{"compound": "cubic GaAs", "system": "substitutional Mo on the Ga site (MoGa), in its lowest form at each charge", "method": "HSE06", "elastic dipole P at charge +1, Fermi level at the valence band maximum, with Pij = P δij (positive for expansion of the host) [eV]": 2.2}